DFT results

PdTeI (P42/mmc), Co substituting for Pd, 1 in 8; HSE06; density of states within about 0.4 eV of the Fermi level 0.151 states/eV per atom
K2LiBP2 (No. 12); PBEsol; electron effective mass 0.74 electron masses
Rh3Ge2 (P-3m1), Al substituting for Ge, 1 in 12; r²SCAN (remark: doubtful); density of states within about 0.4 eV of the Fermi level 0.320 states/eV per atom
TaW7 (No. 115), Ti(Ta) center, 1 in 4; r²SCAN; lattice constant a 5.074 Å; lattice constant c 5.064 Å; mean distance from the doped site to its 14 nearest neighbours 2.936 Å; change in volume per atom -0.418 %
Hf2ZnC(11-20) (No. 166), 9.7 Å film; LDA; density of states within about 0.2 eV of the Fermi level 0.677 states/eV per atom
MnFe6Ga6 (No. 71), v(Ga) (q = 0) center (6-fold site), 26-atom cell; HSE06; density of states within about 0.4 eV of the Fermi level 0.295 states/eV per atom; spin polarisation near the Fermi level -12.09 %; net spin moment of the cell 36.61 μB; largest spin moment on one atom 3.947 μB
RuPt4Pd3 (I4/mmm), (100) surface, 5.8 Å film; MACE-MPA-0 (machine-learned potential); surface energy 1.89 J/m²
Ag2SnSe3 (Cm), neutral Se vacancy (next to 2 Ag and 2 Sn), 36-atom cell; HSE06; calculated widest gap near the Fermi level 0.669 eV; calculated gap between filled and empty levels 0.669 eV; vs experimental value: undoped Ag2SnSe3 (phase not stated): band gap = 0.81 eV (293 K, photoelectric gap, photoconductivity)